We ran PBEsol+D3(BJ) on C14H10N4S4 in P-1 (at 1 gigapascals) and found that its density of electronic states g(E) within roughly 0.4 eV on either side of the Fermi level is 0.150 states/eV per atom.

When Ag1 Ni5 P1 in P4/mmm is calculated with PBEsol, the volume is 11.8 A^3/atom.

When S3 Se3 Ti2 Zr1 in Cm is calculated with HSE06+D3(BJ), the calculated E_gap is 0.43 eV.

When Ag1 Co3 In2 Ni2 in R3m is calculated with PBEsol, the volume is 13.5 A^3/atom.

When Ga3Al3P4N2 in P3m1 (-3.6% biaxial strain in the (11-20) plane) is calculated with PET-OMat-S+D3(BJ) (machine-learned potential), the energy relative to the unstrained structure is 30.32 meV per atom and the half-trace of the in-plane stress tensor (compression negative) is -8.178 GPa.

When In2Ga5P7 in R3m (+4.5% uniaxial strain along [0001], other dimensions held) is calculated with PBEsol, the calculated lowest direct band-gap energy E_dir is 0.451 eV.

When Au1 Bi1 Pb1 in F-43m is calculated with TM (remark: doubtful: the k-mesh, or the interpolation on it, may be too coarse), the Fermi-surface average of v_F is 8.027 10⁵ m/s.

We ran PET-OMAD-S (machine-learned potential) on Ca2 Te3 Zn1 in Immm and found that its lowest zone-centre optic mode frequency (negative when imaginary) is -93.97 cm-1.

We ran SCAN+rVV10 on TaRhCu4 in F-43m and found that its heat of formation is -0.15 eV atom⁻¹.

When Mg1 S4 V2 in Pnnm is calculated with HSE06, the volume is 16.1 A^3/atom.

When Ca2 In1 La1 Si1 in I4mm is calculated with v2-sregTM, the calculated E_gap is 0.00 eV.

We ran HSE06+D3 on C1 S2 in Cmce (at 2 gigapascals) and found that its calculated lowest direct band-gap energy E_dir is 3.616 eV and its H − H(P42/mnm) is -18.89 meV per atom.

When Co1 Fe2 Ni3 in P3m1 is calculated with PBEsol, the density of electronic states g(E) within roughly 0.2 eV on either side of the Fermi level is 1.108 states/eV per atom, the spin polarization near the Fermi level is -52.83 % and the maximum local spin moment is 2.394 μ_B.

We ran SevenNet-0 (machine-learned potential) on Nb6GaPb in Pm-3 and found that its volume is 18.5 A^3/atom.

We ran r2SCAN on Cr1 Mo4 Si3 in I4/mcm ((100) in-plane biaxial strain of +1%) and found that its c is 4.820 Å, its calculated density is 7.792 g/cm^3, its avg. NN distance r_NN is 2.493 Å, its shortest Cr nearest-neighbour distance is 2.410 Å, its maximum distance from Cr to its first-shell neighbors is 2.471 Å and its perpendicular strain ε_⊥ along the (100) normal is -0.744 %.

When Hf1 Pb1 S3 in R3c is calculated with HSE06, the calculated E_gap is 1.91 eV.